DFT results

We ran PBEsol on HSE06 geometries on interstitial Fe adjacent to In on a lattice site (Fe<sub>i</sub>–In<sub>Si</sub>) in diamond cubic Si (charge 0, spin 3/2, about C2v symmetry, nucleus: Si with 4 Si at 2.35 to 2.36 Å, 4.57 Å from the atom with the most spin, mean of 2 alike) (remark: the isotropic part lacks core polarization) and found that its ²⁹Si isotropic hf coupling (A<sub>xx</sub> + A<sub>yy</sub> + A<sub>zz</sub>)/3 is -4.01 MHz and its ²⁹Si anisotropic hyperfine parameter b (with A∥ = a + 2b) is -0.38 MHz. We ran LAK on r²SCAN geometries on an O atom (bonded to 1 In, 1 Ga and 1 Zn; to 1 In, 2 Ga and 1 Zn without the defect; 1.81 Å from the defect) at interstitial H (charge +1; as a hydroxyl; nearest metals Zn at 2.2 Å, Zn at 2.4 Å, In at 2.5 Å, Ga at 2.7 Å and Ga at 2.8 Å) in amorphous InGaZnO4 (remark: such values missed their lab check; a learned potential made the glass) and found that its ¹⁷O QCC (C_Q) is 3.72 MHz. When fluorinated bixbyite In<sub>2</sub>O<sub>3</sub>(111) with 3.4 bridging F/nm², after substituting 2 F for each of 1.1 O/nm² (1.78 nm² surface cell) is calculated with r²SCAN+rVV10, the mean Bader charge of added F bonded to 2 In is -0.77 e and the d(F-In), mean for added F bonded to 2 In is 2.147 Å. When the inclusion of four cubically stacked layers on (0001) in ZnO (P63mc) (both faces together, repeated every 52 Å) is calculated with TASK on r²SCAN geometries (remark: not checked against measurements), the calculated BGN is 0.184 eV, the VBM shift relative to the perfect crystal is 0.096 eV and the conduction band offset relative to the perfect crystal (positive upward) is -0.087 eV. When a Zn atom (neighbours O at 1.91, 1.98, 2.02 and 2.04 Å; nearest metal Zn at 2.99 Å; 3.75 Å from the defect) at interstitial H (charge +1; as a hydroxyl; nearest metals Zn at 2.4 Å, In at 2.5 Å, In at 2.8 Å, In at 3.0 Å and In at 3.1 Å) in a-In–Ga–Zn–O with cation ratio In:Ga:Zn = 5:1:3 is calculated with DFT-r2SCAN (remark: not checked against measurements; a learned potential made the glass; without the cell's charged background, about 0.2 eV higher per unit of positive charge; with the core hole its sign may differ), the Zn 1s XPS binding energy shift (initial-state approximation) referenced to the mean of all Zn sites in the defect-free film is 0.14 eV and the defect-induced initial-state shift in the Zn 1s binding energy of the same atom is 0.44 eV. We ran DFT-HSE06 on interstitial H in amorphous In-Zn oxide (In:Zn = 1:1) (mean over 5 sites with 2 Zn around the site, Fermi level at the conduction band minimum, against ½H2) (remark: a learned potential made the glass; not checked against measurements; some of its traps are shallow in r2SCAN, and may ionise in a larger cell) and found that its formation energy of the defect with charge -1 (non-hydride configurations excluded at charge -1) is 1.42 eV. When monoclinic (P21/c) ZrO2 with Y on 6.25% of the cation sites and compensating vacancies on 1.56% of the O sites (stress-free, one quasi-random Zr30Y2O63 cell) is calculated with DFT (LDA) (remark: not checked against measurements), the total energy difference with respect to the polar Pca2_1 polymorph is -29.2 meV per formula unit. When the dissociation step *CH<sub>3</sub>CH(CH<sub>3</sub>)NC(CH<sub>3</sub>)NC(CH<sub>3</sub>)<sub>2</sub>O → *CH<sub>3</sub>CH(CH<sub>3</sub>)NC(CH<sub>3</sub>)N + *CH<sub>3</sub>C(CH<sub>3</sub>)O on the (111) facet of Cu is calculated with r²SCAN+rVV10//rev-vdW-DF2 (remark: the same calculation in rev-vdW-DF2 missed its lab check), the E<sub>TS</sub> − E<sub>IS</sub>, with the adsorbed reactant as initial state is 0.83 eV. When a Ge dangling bond (backed by three O) near the interface of GeO2 on Ge(001) (3.6 Å into the amorphous GeO2 from interface 2) is calculated with TASK (remark: one site in one model; not converged with the cell's size; the same calculation in HSE06 missed its lab check), the Hubbard U of the defect level, U_eff, with q = 0 as the middle charge state is 0.93 eV. When a Sb-on-Dy substitution (Sb<sub>Dy</sub>) in cubic Dy<sub>2</sub>O<sub>3</sub> (lattice site of multiplicity 8 and Wyckoff letter a, bonded to 6 O, bond lengths averaging 2.28 Å) is calculated with DFT-HSE06, the highest stable charge q is 2 e and the lowest value of q among the stable charge states is -2 e. When anatase-type TiO<sub>2</sub> (coherently strained (101) film, biaxial ε<sub>∥</sub> = +1%, C2/m symmetry) is calculated with r²SCAN+rVV10 (remark: not checked against measurements), the fractional contribution of oxygen to the valence band edge is 0.97 and the fraction of Ti character at the bottom of the conduction band is 0.98. When gaseous ScOBr (name: bromooxoscandium) is calculated with ωB97M-V//ωB97X-D3(BJ), the proportion of Br 4p character in the vertically ionised molecular orbital is 66 %, the proportion of O 2p character in the vertically ionised molecular orbital is 30 % and the RMS radius of the orbital vacated by vertical ionization is 2.1 Å. We ran r²SCAN + spin-orbit coupling + Boltzmann transport with a constant relaxation time on La2Rh3Si5 (Ibam) (r2SCAN structure, axes c < a < b) (remark: the same calculation in r2SCAN missed its lab check on Hall coefficients for a constant mean free path) and found that its weak-field ordinary Hall coefficient at 295 K with the magnetic field along the a axis is -1.05 ×10⁻¹⁰ m³/C, its low-field ordinary Hall constant at 295 K for a field applied along the b direction (positive if hole-like) is -3.60 ×10⁻¹⁰ m³/C, its R<sub>H</sub> (ordinary, B → 0, B ∥ c, T = 295 K, negative if electron-like) is -0.616 ×10⁻¹⁰ m³/C and its ordinary Hall effect (OHE) coefficient averaged over orientations at 295 K (weak field, negative for electrons) is -1.76 ×10⁻¹⁰ m³/C. When WO<sub>2</sub>I(ads) → WOI(ads) + O(ads) on Si-terminated tetragonal WSi<sub>2</sub>(112) is calculated with harmonic transition-state theory on optB88-vdW//rev-vdW-DF2 (remark: the same calculation in rev-vdW-DF2 missed its lab check on barriers; the saddle has no imaginary mode on a rigid slab), the log10 of the rate constant of the forward reaction in s⁻¹ at 200 °C is 0.3, the log10 of the rate constant of the forward reaction in s⁻¹ at 300 °C is 2.5 and the log10 of the rate constant of the forward reaction in s⁻¹ at 400 °C is 4.0. We ran scalar-relativistic r²SCAN on the hydrogen–neon neutral-atom pair in isolation (sign convention: + for a positive Ne end, state: lowest found) and found that its dipole moment at a separation of 0.6 Å is 2.32 D, its dipole moment at a separation of 0.7 Å is 2.52 D, its dipole moment at a separation of 0.8 Å is 2.63 D, its dipole moment at a separation of 0.9 Å is 2.51 D, its dipole moment at a separation of 1 Å is 2.19 D and its dipole moment at a separation of 1.1 Å is 1.81 D. We ran DD-RSH-CAM on a W-on-Zr substitution (W<sub>Zr</sub>) in ferroelectric orthorhombic ZrO<sub>2</sub> (remark: a further charge may be stable) and found that its highest stable charge q is 2 e.